Simulation summary

Task: estimate the PBE result for MgSn₅O₆ (Cm) (uniaxially strained by +2.4% along [010]).
Answer: orientationally averaged effective hole mass (harmonic average) 1.154 m₀, strain energy 4.700 meV atom⁻¹ and uniaxial stress (+ tensile, − compressive) 3.498 GPa